Simulation summary

We ran DFT (r2SCAN) on orthorhombic WZrBaN4 (Pna21, no. 33) and found that its density is 6.06 g/cm³, its energy above competing phases is -20 meV/atom and its cohesive energy is 6.19 eV/atom. We ran derived from G0W0 from HSE06 on Ruddlesden-Popper ZrBa2O4 (I4/mmm, no. 139) and found that its widening of HSE06's gap by G0W0 is 0.99 eV. We ran DFT (r2SCAN) on hexagonal Sc2Ag3AcO6 (P63/mcm, no. 193) and found that its net magnetic moment is 0.00 μB per atom. When orthorhombic GeNb4Te8 (Imm2, no. 44) is calculated with DFT (r2SCAN), the largest atomic moment is 0.06 μB, the magnetisation is 0.01 T, the size of the spin polarisation at Fermi level is 47 % and the lead of parallel spins over the best other order is 69 meV per magnetic atom.